Relaxed structures from a DFT study of these cases:
- an O vacancy with added S near the interface of amorphous HfO2 on amorphous SiO2
- an O vacancy near the interface of amorphous HfO2 on amorphous SiO2

They can include metastable forms and reference structures, such as a clean host or a free molecule. Learned potentials proposed many of the starting structures, and made any amorphous part.

A periodic cell (Hf40O149SSi35, charge +2), relaxed in HSE06:
225
Lattice="11 0 0 0 11 0 0 0 24.3671" pbc="T T T"
Si 7.98 2.312 0.149
O 6.994 3.605 0.093
Hf 8.029 7.303 0.098
Hf 3.26 10.738 0.183
O 0.639 8.676 0.396
O 1.146 3.217 0.529
Hf 4.322 7.602 0.823
O 7.028 1.192 0.925
O 9.298 2.748 1.028
Hf 10.593 4.625 1.088
O 1.583 0.193 1.228
O 6.239 8.002 1.202
Hf 10.774 10.291 1.246
O 8.734 5.774 1.432
O 9.015 8.648 1.39
Hf 7.259 10.004 1.477
O 3.951 0.839 1.838
O 3.353 9.204 1.927
O 9.03 0.075 1.977
Hf 2.173 2.034 2.006
O 0.674 5.845 2.26
O 4.241 3.365 2.413
O 3.491 6.679 2.434
Hf 5.667 1.911 2.546
O 0.207 1.432 2.911
O 0.259 9.069 2.913
O 5.814 10.696 2.888
Hf 9.258 1.841 3.041
O 7.384 2.964 2.954
O 9.847 4.087 3.182
Hf 7.931 4.923 3.165
Hf 1.73 7.634 3.226
O 7.571 9.096 3.329
O 1.611 3.445 3.361
Hf 9.391 8.257 3.394
Hf 3.751 10.42 3.495
Hf 4.05 5.029 3.552
O 6.005 5.495 3.618
O 2.557 0.956 3.89
Hf 0.452 4.957 4.248
O 8.391 6.642 4.256
O 8.195 0.557 4.356
O 10.994 7.087 4.392
O 5.341 1.564 4.482
O 2.263 5.931 4.549
O 2.805 8.7 4.581
Hf 6.683 10.105 4.801
Hf 1.134 1.927 4.933
O 10.039 2.244 5.093
O 4.011 3.875 5.25
O 9.369 9.071 5.304
O 4.678 10.157 5.282
O 7.7 4.418 5.372
O 6.153 8.19 5.527
Hf 6.595 6.201 5.634
O 4.483 6.336 5.592
O 0.368 0.118 5.762
O 1.391 3.818 5.764
O 10.249 5.254 5.946
Hf 9.297 0.25 6.014
Hf 4.455 2.102 6.145
Hf 9.927 7.267 6.19
Hf 4.217 8.326 6.196
Hf 9.155 3.572 6.465
Hf 2.845 5.137 6.491
O 2.488 1.52 6.555
O 7.36 10.593 6.667
O 8.094 6.851 6.947
O 8.534 1.763 7.119
O 0.53 8.1 7.1
O 6.105 2.725 7.252
Hf 0.84 10.114 7.399
O 4.929 0.572 7.55
O 3.356 6.892 7.713
O 0.024 3.058 7.826
O 3.565 3.642 7.786
O 5.975 5.703 7.831
O 1.271 5.555 7.885
O 9.863 10.359 7.851
O 2.684 9.51 7.987
Hf 6.931 0.92 8.108
O 4.988 8.73 8.125
O 8.874 4.359 8.302
Hf 1.855 2.303 8.386
O 0.893 0.574 8.828
Hf 5.446 3.878 8.758
Hf 7.821 6.116 8.831
Hf 1.64 7.365 8.758
O 9.774 6.682 9.019
Hf 4.205 10.513 9.006
Hf 10.819 4.64 9.055
Hf 4.793 7.221 9.418
O 3.389 1.46 9.499
O 6.245 10.509 9.532
O 8.471 1.179 9.622
O 0.463 8.952 9.67
O 6.799 7.52 9.844
Hf 10.136 10.939 9.84
O 4.366 5.182 9.941
O 5.948 2.292 9.969
O 1.349 3.459 10.044
O 7.022 4.584 9.967
O 0.74 6.174 10.335
O 2.952 7.305 10.377
Hf 8.03 2.931 10.578
O 9.048 9.34 10.638
O 9.857 3.813 10.783
Hf 10.286 7.662 10.752
Hf 7.043 9.357 10.953
O 4.948 8.597 11.127
O 3.93 10.812 11.228
O 10.709 1.098 11.314
Hf 4.136 1.881 11.37
S 4.116 4.588 11.487
Hf 0.401 2.869 11.73
O 8.786 6.659 11.669
Hf 2.058 6.184 12.013
Si 4.119 9.526 12.203
O 7.235 10.877 12.166
O 2.37 2.001 12.41
O 7.803 2.457 12.408
O 0.471 7.455 12.497
O 5.389 1.63 12.826
O 0.917 4.65 12.885
O 7.084 8.16 12.891
O 2.705 9.133 12.875
Si 6.949 1.22 13.02
Si 8.248 7.004 13.133
O 5.131 9.748 13.451
O 3.204 6.514 13.56
Si 1.758 1.627 13.917
O 0.421 2.556 13.87
O 1.382 0.075 13.975
O 7.631 5.805 13.982
O 9.396 7.771 13.983
Si 10.971 7.447 14.093
Si 6.175 8.748 14.176
Si 1.986 9.618 14.284
O 7.401 1.016 14.547
O 9.536 4.148 14.456
Si 0.171 4.379 14.484
O 5.415 7.461 14.728
O 0.778 8.666 14.734
O 4.852 4.824 14.806
O 0.277 6.047 14.759
Si 4.236 6.332 14.775
O 2.83 2.001 15.014
Si 8.28 4.884 15.168
O 7.211 9.484 15.151
O 3.053 9.624 15.47
Si 7.781 10.94 15.671
O 7.101 3.946 15.766
O 0.694 3.951 15.972
O 9.351 0.009 16.077
Si 5.509 4.004 16.069
O 3.488 6.539 16.186
O 4.958 2.499 16.278
O 8.797 5.835 16.369
Si 3.447 1.992 16.517
O 0.419 1.44 16.872
Si 3.449 9.977 16.995
O 7.043 0.279 17.052
O 3.27 0.558 17.206
Si 0.949 2.963 17.22
O 5.015 9.733 17.162
Si 10.075 0.67 17.385
O 2.554 2.976 17.427
O 5.009 4.77 17.418
Si 4.253 6.197 17.572
O 5.456 7.233 17.784
Si 8.966 5.813 17.974
O 2.659 9.066 18.05
Si 6.229 10.31 18.028
O 9.193 1.803 18.144
O 10.33 6.556 18.41
O 8.82 4.312 18.509
O 7.089 9.043 18.54
O 10.339 10.544 18.52
O 0.235 3.377 18.613
O 3.184 6.478 18.741
O 7.803 6.57 18.738
Si 6.583 7.55 18.873
Si 9.688 3.077 19.015
Si 2.665 7.951 19.227
O 5.845 0.153 19.343
O 1.18 7.811 19.747
Si 10.679 7.272 19.817
Si 9.809 10.19 20.019
O 9.779 8.583 20.15
O 8.332 10.771 20.315
O 5.997 7.332 20.358
O 3.634 8.453 20.441
Si 6.868 0.388 20.571
O 9.473 2.839 20.608
O 7.001 1.97 20.811
O 10.485 6.176 21.007
O 10.803 10.885 21.104
Si 4.696 7.55 21.274
Si 8.18 2.761 21.576
O 3.926 6.197 21.691
O 6.192 10.705 21.866
O 7.65 4.229 21.976
Si 0.358 0.32 22.545
O 0.941 1.85 22.523
O 1.023 7.474 22.53
Si 10.65 6.552 22.577
O 5.293 8.32 22.593
O 2.519 4.085 22.761
O 5.107 4.143 22.761
Si 3.805 5.094 22.881
O 1.66 10.272 22.862
O 8.444 1.978 22.994
O 9.383 7.386 23.079
Si 6.089 9.661 23.056
Si 6.608 4.546 23.178
Si 1.516 8.678 23.444
Si 1.899 2.767 23.465
O 10.778 5.321 23.636
O 6.739 6.066 23.618
O 10.395 0.044 23.784
O 7.496 9.332 23.787
O 3.083 8.655 23.875
O 3.02 1.759 24.084
O 3.838 5.924 24.261
O 5.239 10.273 24.312

A periodic cell (Hf40O149SSi35, charge +2), relaxed in HSE06:
225
Lattice="11 0 0 0 11 0 0 0 24.3671" pbc="T T T"
Si 8.038 2.303 0.141
O 7.028 3.58 0.091
Hf 8.017 7.313 0.074
Hf 3.221 10.734 0.255
O 0.709 8.604 0.388
O 1.125 3.248 0.515
O 7.112 1.159 0.921
Hf 4.325 7.595 0.854
O 9.344 2.753 1.024
Hf 10.59 4.67 1.057
O 6.243 8.029 1.196
Hf 10.789 10.211 1.151
O 1.51 0.25 1.293
O 8.711 5.776 1.389
O 9.038 8.664 1.367
Hf 7.312 10.014 1.48
O 3.951 0.831 1.87
O 3.331 9.232 1.945
O 9.173 0.111 2.013
Hf 2.261 2.165 2.022
O 0.603 5.955 2.222
O 4.383 3.307 2.306
Hf 5.745 1.87 2.544
O 3.473 6.699 2.456
O 0.265 9.098 2.906
O 5.825 10.675 2.869
O 7.46 2.927 2.955
O 0.373 1.829 3.051
Hf 9.316 1.881 3.056
O 2.04 3.902 3.081
Hf 7.896 4.932 3.127
O 9.866 4.119 3.168
Hf 1.74 7.685 3.237
O 7.606 9.112 3.312
Hf 3.894 4.914 3.446
Hf 9.415 8.264 3.394
Hf 3.744 10.469 3.521
O 5.977 5.446 3.577
O 2.615 1.079 3.945
Hf 0.476 5.002 4.17
O 8.374 6.639 4.205
O 8.206 0.547 4.347
O 10.982 7.105 4.391
O 5.381 1.552 4.482
O 2.235 6.022 4.609
O 2.795 8.768 4.59
Hf 6.69 10.109 4.785
Hf 1.097 1.831 5.043
O 10.002 2.176 5.128
O 4.027 3.891 5.231
O 7.689 4.413 5.343
O 9.357 9.053 5.314
O 4.689 10.178 5.285
Hf 6.552 6.192 5.547
O 6.147 8.194 5.479
O 1.395 3.767 5.577
O 4.48 6.357 5.62
O 0.355 0.07 5.832
O 10.265 5.234 5.902
Hf 9.267 0.242 6.04
Hf 4.445 2.102 6.126
Hf 9.913 7.235 6.188
Hf 4.22 8.336 6.187
Hf 9.141 3.577 6.428
Hf 2.851 5.152 6.455
O 2.499 1.497 6.608
O 7.337 10.597 6.663
O 8.064 6.803 6.902
O 8.514 1.771 7.134
O 0.516 8.068 7.102
O 6.085 2.727 7.245
Hf 0.793 10.06 7.496
O 4.917 0.577 7.555
O 3.35 6.883 7.711
O 0.072 3.052 7.768
O 3.546 3.643 7.772
O 1.272 5.528 7.85
O 5.926 5.718 7.87
O 9.809 10.359 7.896
O 2.664 9.502 8.028
Hf 6.912 0.926 8.106
O 4.985 8.728 8.107
O 8.889 4.354 8.267
Hf 1.863 2.272 8.425
Hf 5.421 3.878 8.751
Hf 7.811 6.105 8.795
Hf 1.64 7.327 8.752
O 0.854 0.571 8.883
Hf 10.821 4.616 9.025
O 9.768 6.677 8.983
Hf 4.205 10.502 9.009
Hf 4.8 7.196 9.388
O 3.394 1.443 9.513
O 6.245 10.505 9.528
O 8.444 1.195 9.636
O 0.456 8.93 9.635
O 6.808 7.52 9.819
O 7.03 4.577 9.939
Hf 10.085 10.967 9.878
O 5.924 2.303 9.987
O 1.333 3.448 10.044
O 4.376 5.166 9.975
O 0.731 6.151 10.316
O 2.953 7.275 10.369
Hf 8.014 2.939 10.593
Hf 10.277 7.647 10.724
O 9.047 9.332 10.652
O 9.849 3.808 10.762
Hf 7.034 9.344 10.948
O 4.946 8.583 11.112
O 3.934 10.801 11.23
O 10.663 1.109 11.36
Hf 4.144 1.872 11.38
S 4.093 4.567 11.508
Hf 0.388 2.876 11.738
O 8.786 6.644 11.652
Hf 2.058 6.187 12.003
Si 4.123 9.511 12.196
O 7.235 10.874 12.154
O 2.359 1.997 12.399
O 7.784 2.464 12.423
O 0.463 7.453 12.474
O 5.382 1.609 12.844
O 0.909 4.65 12.879
O 7.082 8.145 12.877
O 2.708 9.119 12.869
Si 6.947 1.209 13.021
Si 8.249 6.991 13.115
O 5.136 9.729 13.443
O 3.195 6.504 13.562
Si 1.761 1.624 13.91
O 0.427 2.557 13.874
O 1.395 0.069 13.975
O 7.634 5.789 13.961
O 9.391 7.764 13.966
Si 10.968 7.448 14.073
Si 6.18 8.73 14.168
Si 1.992 9.61 14.278
O 7.406 0.997 14.544
O 9.543 4.144 14.46
Si 0.177 4.383 14.481
O 0.276 6.052 14.747
O 5.417 7.444 14.718
O 0.773 8.666 14.716
O 4.851 4.81 14.8
Si 4.234 6.319 14.771
O 2.842 2.001 14.999
O 7.221 9.464 15.14
Si 8.279 4.879 15.157
O 3.058 9.602 15.466
Si 7.798 10.919 15.659
O 7.106 3.936 15.753
O 0.714 3.966 15.966
O 9.371 0.003 16.05
Si 5.515 3.991 16.06
O 3.497 6.528 16.187
O 4.971 2.483 16.269
O 8.778 5.845 16.354
Si 3.458 1.982 16.502
O 0.433 1.448 16.843
O 7.075 0.253 17.049
Si 3.463 9.966 16.987
O 3.275 0.547 17.188
Si 0.966 2.966 17.205
O 5.031 9.732 17.157
Si 10.092 0.671 17.357
O 2.57 2.969 17.415
O 5.021 4.755 17.412
Si 4.273 6.186 17.567
O 5.482 7.218 17.766
Si 8.97 5.812 17.956
Si 6.247 10.301 18.027
O 9.212 1.799 18.127
O 2.684 9.057 18.051
O 10.339 6.554 18.378
O 8.836 4.306 18.478
O 10.363 10.541 18.485
O 0.253 3.375 18.599
O 7.092 9.032 18.558
O 3.216 6.469 18.746
O 7.821 6.563 18.75
Si 6.591 7.534 18.874
Si 9.705 3.076 18.995
Si 2.684 7.939 19.226
O 5.875 0.163 19.333
O 1.192 7.792 19.723
Si 10.685 7.272 19.785
Si 9.842 10.196 19.987
O 9.796 8.59 20.117
O 5.99 7.301 20.349
O 8.374 10.789 20.301
O 3.635 8.441 20.454
Si 6.902 0.395 20.559
O 9.498 2.849 20.59
O 7.031 1.976 20.805
O 10.468 6.188 20.981
O 10.869 10.877 21.053
Si 4.707 7.545 21.284
Si 8.211 2.765 21.567
O 3.94 6.198 21.727
O 6.227 10.712 21.851
O 7.672 4.226 21.978
Si 0.39 0.298 22.511
O 0.97 1.828 22.527
Si 10.643 6.573 22.546
O 1.03 7.481 22.483
O 5.324 8.332 22.58
O 2.54 4.075 22.773
O 5.126 4.127 22.774
Si 3.827 5.082 22.905
O 1.689 10.257 22.877
O 8.496 1.981 22.982
O 9.386 7.417 23.065
Si 6.075 9.693 23.056
Si 6.629 4.528 23.183
Si 1.566 8.646 23.419
Si 1.895 2.768 23.481
O 10.772 5.34 23.598
O 6.748 6.053 23.614
O 10.387 10.981 23.708
O 7.482 9.363 23.801
O 3.12 8.63 23.879
O 3.003 1.779 24.158
O 3.87 5.903 24.294
O 5.194 10.325 24.272

A periodic cell (Hf40O149SSi35, charge +1, net moment 1 μB), relaxed in HSE06:
225
Lattice="11 0 0 0 11 0 0 0 24.3671" pbc="T T T"
Si 8.121 2.255 0.168
O 7.024 3.484 0.166
Hf 8.064 7.287 0.169
Hf 3.221 10.643 0.226
O 1.216 3.222 0.535
O 0.919 8.503 0.585
Hf 4.476 7.509 0.685
O 7.198 1.062 0.855
O 9.438 2.74 0.998
Hf 10.616 4.617 1.05
O 6.342 8.04 1.247
O 8.796 5.678 1.261
Hf 10.811 10.093 1.331
O 1.562 0.144 1.424
O 9.114 8.609 1.454
Hf 7.447 9.997 1.543
O 3.964 0.772 1.827
O 3.42 9.121 1.855
Hf 2.275 2.099 2.05
O 9.257 0.132 2.097
O 4.255 3.245 2.232
O 0.632 5.997 2.234
O 3.613 6.576 2.261
Hf 5.766 1.864 2.362
O 7.505 2.862 2.811
O 5.907 10.681 2.816
Hf 2 7.708 2.918
Hf 7.827 4.89 2.978
O 0.402 1.757 3.09
O 9.89 4.144 3.123
O 0.308 8.899 3.061
Hf 9.367 1.918 3.186
O 1.934 3.759 3.233
Hf 3.891 4.847 3.447
O 5.88 5.316 3.443
O 7.799 9.276 3.426
Hf 3.812 10.464 3.478
Hf 9.465 8.217 3.73
O 8.101 6.702 3.884
O 2.793 1.167 4.088
Hf 0.443 5.087 4.111
O 5.572 1.677 4.289
O 2.241 6.141 4.421
O 2.957 8.78 4.364
O 8.32 0.643 4.473
Hf 6.773 10.235 4.823
O 10.588 6.757 4.865
Hf 1.103 2.116 5.033
O 7.766 4.495 4.998
O 9.982 2.34 5.248
O 3.862 3.848 5.243
O 4.763 10.438 5.235
O 6.124 8.317 5.31
Hf 6.602 6.308 5.397
O 4.543 6.353 5.632
O 9.486 9.014 5.575
O 0.382 0.268 5.686
O 1.16 4.07 5.692
Hf 4.393 1.915 5.834
Hf 9.352 0.519 6.213
Hf 4.228 8.434 6.166
Hf 2.766 5.354 6.431
O 2.414 1.807 6.637
Hf 9.998 7.301 6.731
O 7.447 10.711 6.703
Hf 8.201 3.768 6.753
O 9.687 5.104 6.937
O 7.954 7.146 6.919
O 6.069 2.704 6.968
O 2.988 9.84 7.015
O 6.629 5.102 7.245
Hf 1.161 10.393 7.265
O 0.606 8.446 7.394
O 4.758 0.773 7.529
O 8.57 1.906 7.504
O 3.259 7.024 7.617
O 1.029 5.861 7.656
O 3.462 4.042 7.865
O 5.056 8.807 7.975
O 10.26 10.753 8.018
Hf 6.731 0.917 8.166
O 0.41 3.046 8.422
Hf 2.251 2.484 8.604
Hf 5.361 3.81 8.624
Hf 7.605 6.292 8.748
Hf 10.579 4.78 8.827
O 1.983 0.459 8.889
O 9.61 6.868 8.946
Hf 1.636 7.403 8.949
Hf 3.926 10.467 8.876
O 8.463 4.294 8.95
O 5.626 5.629 9.406
O 6.669 2.544 9.52
Hf 4.68 7.5 9.511
O 2.982 8.823 9.516
O 5.869 10.676 9.547
O 8.261 0.41 9.713
O 4.078 2.319 9.666
O 6.779 7.865 9.663
O 0.349 8.817 10.042
Hf 10.123 10.531 9.968
O 0.593 6.003 10.224
Hf 8.558 2.469 10.305
O 3.059 6.45 10.295
O 10.097 3.789 10.73
O 1.993 3.426 10.763
O 8.983 9.123 10.847
Hf 6.997 9.595 10.808
O 10.436 1.215 10.952
Hf 10.196 7.415 10.962
O 3.81 0.001 11.226
O 4.91 8.693 11.236
O 8.431 6.375 11.394
Hf 3.857 2.059 11.639
Hf 0.423 2.775 11.82
S 4.636 4.507 11.913
Hf 2.196 5.579 11.857
O 7.899 2.386 12.12
Si 4.023 9.703 12.189
O 7.133 10.889 12.246
O 0.718 7.052 12.394
O 2.107 1.625 12.619
O 5.401 1.788 12.806
O 7.039 8.179 12.774
Si 6.953 1.331 12.929
Si 8.091 6.918 12.87
O 2.622 9.29 12.903
O 0.824 4.413 13.05
O 9.539 7.625 13.273
O 3.055 6.409 13.478
O 5.03 9.865 13.469
O 0.129 2.353 13.945
Si 0.038 7.203 13.871
O 7.623 5.88 13.981
Si 6.109 8.796 14.027
Si 1.443 1.416 14.113
Si 1.87 9.504 14.337
O 1.04 10.885 14.277
O 7.447 1.144 14.469
Si 10.975 4.237 14.537
O 5.31 7.498 14.54
O 9.344 4.014 14.558
O 0.738 8.409 14.635
Si 4.131 6.371 14.657
O 4.748 4.854 14.757
O 10.979 5.91 14.762
O 7.159 9.53 15.018
O 2.587 1.895 15.103
Si 8.162 4.915 15.182
O 2.904 9.544 15.563
Si 7.689 10.993 15.564
O 6.96 4.001 15.76
O 0.589 3.873 15.999
Si 5.369 4.019 16.017
O 3.481 6.631 16.124
O 9.228 10.988 16.111
O 4.812 2.511 16.179
O 8.663 5.878 16.386
Si 3.341 1.965 16.533
O 6.849 0.313 16.899
O 0.331 1.395 16.902
Si 3.37 9.951 17.049
O 3.273 0.539 17.248
O 4.924 9.64 17.241
Si 0.867 2.912 17.256
Si 9.977 0.635 17.401
O 4.848 4.747 17.374
O 2.466 2.933 17.481
Si 4.265 6.252 17.488
O 5.593 7.139 17.646
Si 8.924 5.81 17.973
Si 6.186 10.318 17.959
O 9.093 1.766 18.169
O 2.578 9.14 18.186
O 10.334 6.484 18.385
O 7.115 9.072 18.419
O 8.739 4.295 18.465
O 10.312 10.531 18.541
O 0.147 3.341 18.636
O 3.277 6.581 18.711
O 7.858 6.617 18.835
Si 6.611 7.582 18.797
Si 9.593 3.062 19.005
O 5.894 0.169 19.298
Si 2.654 7.966 19.294
Si 10.66 7.208 19.796
O 1.177 7.694 19.773
Si 9.812 10.143 20.038
O 9.78 8.534 20.12
O 5.943 7.45 20.254
O 8.35 10.749 20.337
Si 6.875 0.349 20.566
O 9.405 2.867 20.6
O 3.56 8.418 20.578
O 6.979 1.922 20.899
O 10.444 6.126 20.991
O 10.809 10.781 21.16
Si 4.713 7.509 21.28
Si 8.162 2.752 21.619
O 4.043 6.072 21.614
O 6.187 10.574 21.795
O 7.637 4.212 22.079
O 0.953 7.465 22.548
Si 0.333 0.196 22.622
O 0.877 1.74 22.615
Si 10.61 6.5 22.557
O 5.393 8.192 22.629
O 2.547 3.952 22.686
O 5.126 4.041 22.843
Si 3.816 4.992 22.823
O 8.549 1.962 22.995
O 1.655 10.177 22.966
O 9.339 7.323 23.07
Si 6.113 9.617 23.061
Si 6.601 4.487 23.303
Si 1.897 2.685 23.474
Si 1.589 8.556 23.498
O 10.813 5.259 23.574
O 6.659 5.996 23.828
O 3.174 8.547 23.791
O 7.521 9.344 23.816
O 10.392 10.81 23.854
O 2.99 1.658 24.101
O 3.777 5.874 24.157
O 5.163 10.261 24.203

A periodic cell (Hf40O149SSi35), relaxed in HSE06:
225
Lattice="11 0 0 0 11 0 0 0 24.3671" pbc="T T T"
O 3.865 5.866 -0.001
O 7.01 3.637 0.082
Hf 7.987 7.368 0.14
Si 8.015 2.351 0.156
Hf 3.221 10.732 0.267
O 0.746 8.616 0.485
O 1.109 3.29 0.571
O 7.074 1.206 0.891
Hf 4.3 7.589 0.923
O 9.321 2.812 1.035
Hf 10.556 4.699 1.131
O 6.215 8.066 1.246
O 1.496 0.245 1.343
O 8.68 5.759 1.323
Hf 10.765 10.214 1.253
O 9.018 8.678 1.457
Hf 7.353 10.104 1.541
O 3.931 0.858 1.866
O 3.429 9.288 1.876
O 9.138 0.19 2.007
Hf 2.217 2.151 2.064
O 0.546 5.984 2.331
O 4.197 3.312 2.356
O 3.373 6.723 2.481
Hf 5.674 1.923 2.577
O 7.405 2.945 2.896
O 5.861 10.813 2.876
Hf 7.777 4.937 3.017
O 0.205 9.118 2.999
O 0.292 1.793 3.055
Hf 9.31 1.957 3.111
O 9.789 4.195 3.192
O 1.853 3.77 3.325
Hf 1.648 7.663 3.306
O 5.843 5.464 3.425
O 7.671 9.3 3.402
Hf 3.801 4.941 3.52
Hf 3.695 10.502 3.513
Hf 9.388 8.301 3.592
O 2.585 1.116 3.944
O 8.211 6.678 4.016
Hf 0.342 5.097 4.336
O 8.296 0.665 4.418
O 5.442 1.722 4.546
O 2.764 8.85 4.485
O 2.204 6.065 4.632
O 10.945 7.153 4.581
Hf 6.694 10.276 4.856
Hf 1.143 2.097 5.018
O 9.984 2.462 5.209
O 7.522 4.476 5.213
O 4.701 10.296 5.195
O 3.944 3.982 5.295
Hf 6.555 6.385 5.369
O 6.164 8.342 5.366
O 9.302 8.945 5.536
O 0.313 0.293 5.671
O 4.559 6.404 5.68
O 1.296 3.98 5.767
O 10.087 5.348 6.007
Hf 9.267 0.481 6.178
Hf 4.52 2.255 6.228
Hf 4.18 8.484 6.173
Hf 8.881 3.753 6.431
O 2.515 1.729 6.591
Hf 2.826 5.28 6.574
Hf 9.866 7.307 6.612
O 7.392 10.723 6.716
O 7.843 6.668 6.989
O 8.438 1.941 7.239
O 2.933 9.922 7.159
Hf 0.998 10.217 7.179
O 0.587 8.232 7.25
O 4.957 0.691 7.493
O 6.03 2.938 7.472
O 3.201 7.108 7.56
O 9.988 10.47 7.833
O 3.489 3.799 7.935
O 1.212 5.62 7.891
O 5.098 8.835 7.93
O 0.146 2.963 7.974
Hf 6.83 1.018 8.239
O 8.916 4.451 8.313
Hf 1.964 2.311 8.509
O 5.602 5.779 8.513
O 1.183 0.406 8.8
O 9.69 6.888 8.872
Hf 1.667 7.425 8.928
Hf 4.039 10.503 8.905
Hf 10.83 4.6 9.039
Hf 7.715 6.112 9.019
Hf 5.267 3.876 9.148
Hf 4.726 7.476 9.361
O 3.066 8.848 9.522
O 6.089 10.522 9.544
O 3.527 1.512 9.589
O 8.5 1.009 9.684
O 6.792 7.712 9.762
Hf 10.231 10.747 9.825
O 0.402 8.897 9.894
O 6.095 2.154 10.028
O 7.089 4.452 10.041
O 1.434 3.523 10.198
O 3.094 6.469 10.186
O 0.612 6.113 10.326
Hf 8.056 2.762 10.645
O 9.015 9.278 10.676
O 9.883 3.671 10.77
Hf 10.278 7.594 10.891
Hf 6.999 9.417 10.914
O 10.812 0.953 11.258
O 8.583 6.423 11.338
O 4.986 8.423 11.297
O 4.014 10.733 11.325
S 4.314 4.221 11.493
Hf 4.17 1.757 11.553
Hf 0.396 2.731 11.738
Hf 2.213 5.691 11.804
Si 4.151 9.433 12.262
O 7.265 10.824 12.254
O 0.805 7.223 12.398
O 2.329 1.814 12.472
O 7.872 2.373 12.512
O 7.139 8.059 12.819
O 0.895 4.455 12.92
Si 8.233 6.841 12.855
O 2.731 9.089 12.94
O 5.444 1.545 13.016
Si 7 1.147 13.127
O 9.602 7.633 13.303
O 3.251 6.328 13.387
O 5.168 9.638 13.538
O 0.362 2.405 13.915
O 7.774 5.734 13.895
Si 0.119 7.26 13.871
Si 1.703 1.487 13.965
Si 6.244 8.598 14.128
O 1.298 10.947 14.092
Si 1.959 9.5 14.308
Si 0.146 4.228 14.474
O 7.485 0.89 14.643
O 9.518 3.965 14.553
Si 4.246 6.201 14.628
O 5.48 7.283 14.633
O 4.841 4.688 14.746
O 0.131 5.918 14.696
O 0.751 8.496 14.667
O 2.798 1.894 15.041
O 7.313 9.294 15.128
Si 8.3 4.827 15.152
O 3.001 9.521 15.523
O 7.092 3.928 15.748
Si 7.863 10.748 15.689
O 0.752 3.9 15.959
Si 5.497 3.926 16.024
O 3.503 6.472 16.05
O 9.434 10.863 16.107
O 4.973 2.412 16.272
O 8.769 5.833 16.336
Si 3.458 1.917 16.517
O 0.452 1.399 16.86
Si 3.431 9.915 17.016
O 7.146 0.039 17.09
O 3.277 0.497 17.233
Si 0.987 2.917 17.209
O 4.997 9.672 17.211
Si 10.128 0.607 17.382
O 2.587 2.917 17.439
O 4.973 4.708 17.356
Si 4.229 6.145 17.46
O 5.442 7.16 17.734
Si 8.948 5.778 17.94
O 9.231 1.742 18.134
O 2.614 9.029 18.07
Si 6.219 10.215 18.086
O 8.84 4.256 18.424
O 10.294 6.529 18.421
O 10.449 10.522 18.541
O 0.26 3.34 18.594
O 3.15 6.424 18.627
O 7.771 6.493 18.722
O 6.964 8.943 18.743
Si 6.506 7.41 18.904
Si 9.709 3.041 18.981
Si 2.655 7.872 19.198
O 5.892 0.201 19.316
Si 10.661 7.24 19.829
O 1.188 7.699 19.757
Si 9.873 10.19 20.024
O 9.805 8.583 20.145
O 8.404 10.813 20.248
O 5.901 7.05 20.349
O 3.653 8.378 20.384
Si 6.937 0.423 20.531
O 9.498 2.874 20.583
O 7.057 2.004 20.785
O 10.424 6.184 21.042
O 10.862 10.864 21.124
Si 4.677 7.502 21.293
Si 8.214 2.805 21.573
O 3.829 6.235 21.81
O 6.305 10.729 21.824
O 7.66 4.266 21.967
O 0.967 7.53 22.524
O 5.357 8.372 22.488
Si 0.367 0.288 22.591
O 0.911 1.833 22.599
Si 10.601 6.598 22.607
O 2.516 4.071 22.809
O 5.118 4.178 22.75
O 1.68 10.259 22.941
O 8.496 2.037 22.992
Si 3.793 5.087 22.962
Si 6.079 9.726 23.032
O 9.346 7.45 23.108
Si 6.619 4.589 23.175
Si 1.857 2.781 23.537
Si 1.561 8.642 23.488
O 6.728 6.113 23.609
O 10.77 5.379 23.66
O 7.448 9.402 23.847
O 10.364 10.941 23.773
O 3.13 8.58 23.869
O 5.135 10.409 24.147
O 2.962 1.788 24.184
